- clean Si(001)-2×1, band of the bend of SiH bonded to three Si (2 modes per cell) at the reacting site after the step SiH3CH3(g) → SiH2CH3* + H* (at the two atoms of one dimer (bare Si and bare Si)), 2.4 nm² cell: rev-vdW-DF2 (remark: not checked against measurements; the product may have lower forms) out-of-plane IR intensity per cell 0.1 km/mol